Calculations on the aluminum–tin complex (Al_Si–Sn_Si) in α-quartz SiO₂ (P3₂21) (charge +1, spin 1, about C1 symmetry, nucleus: Sn with 4 O at 1.87 to 2.05 Å, part of the defect, 2.05 Å from the atom with the most spin) with hybrid DFT (HSE06) (remark: HSE06, which gave the structure, may spread the hole too far; the isotropic part lacks core polarization) yield an isotropic ¹¹⁹Sn hyperfine coupling constant A_iso of 82.8 MHz and an anisotropic part (A∥ − a)/2 of the ¹¹⁹Sn hyperfine interaction of 4.54 MHz. Calculations on a manganese dopant on a tin site in tetragonal rutile SnO₂ (charge -1, spin 2, about C2h symmetry, nucleus: Sn with 6 O at 2.04 to 2.08 Å, 3.69 Å from the atom with the most spin, mean of 4 alike) with r²SCAN on HSE06 geometries (remark: the isotropic part lacks core polarization) yield an isotropic ¹¹⁹Sn hyperfine coupling constant A_iso of -46.9 MHz and an anisotropic part (A∥ − a)/2 of the ¹¹⁹Sn hyperfine interaction of -1.05 MHz. With hybrid DFT (HSE06), we obtain for the nitrogen–tin complex (N_O–Sn_Ga) in monoclinic Ga₂O₃ (charge +1, spin 1/2, on the Ga site with 6 O at a mean 2.00 Å and the O site with 3 Ga at a mean 1.87 Å, about Cs symmetry, nucleus: Sn with 5 O at 2.03 to 2.11 Å and 1 N at 2.05 Å, part of the defect, 2.05 Å from the atom with the most spin) (remark: the isotropic part lacks core polarization) an isotropic ¹¹⁹Sn hyperfine coupling constant A_iso of 340 MHz and an anisotropic part (A∥ − a)/2 of the ¹¹⁹Sn hyperfine interaction of 10.1 MHz. With DD-PBE0 on HSE06 geometries, we obtain for the gold–tin complex (Au_Si–Sn_Si) in diamond cubic Si (charge 0, spin 1/2, about Cs symmetry, nucleus: Sn with 3 Si at 2.54 to 2.55 Å and 1 Au at 2.67 Å, part of the defect, 3.83 Å from the atom with the most spin) (remark: the isotropic part lacks core polarization) an isotropic ¹¹⁹Sn hyperfine coupling constant A_iso of 53.8 MHz and an anisotropic part (A∥ − a)/2 of the ¹¹⁹Sn hyperfine interaction of 9.27 MHz. Calculations on the niobium–tin complex (Nb_Hf–Sn_Hf) in m-HfO₂ (charge -2, spin 1/2, about C1 symmetry, nucleus: Sn with 3 O at 2.15 to 2.25 Å, part of the defect, 3.22 Å from the atom with the most spin) with r²SCAN on HSE06 geometries (remark: the isotropic part lacks core polarization) yield an isotropic ¹¹⁹Sn hyperfine coupling constant A_iso of 423 MHz and an anisotropic part (A∥ − a)/2 of the ¹¹⁹Sn hyperfine interaction of -1.03 MHz.